DFT results

| Formula | Symmetry | Theory | Mean atomic volume [Å3/atom] |
|---|---|---|---|
| Ge₄Si | Imm2, #44 | PBEsol | 22 |
| Nb₅SiC₆ | P31m, #157 | PBE | 13 |